DFT results

one Al atom on free-standing monolayer 1H-MoTe2 with two Te vacancies, one in each face and as close as they can be by r²SCAN+rVV10 (remark: not checked against measurements; may not be converged; leaving the opening costs more) → through-plane migration barrier across the sheet from the deepest site 1.03 eV
one vanadium atom on an unsupported, defect-free monolayer of GaS by HSE06+rVV10 on r²SCAN+rVV10 geometries (remark: not checked against measurements; assumes that the spin changes freely) → through-plane migration barrier across the sheet from the deepest site 1.59 eV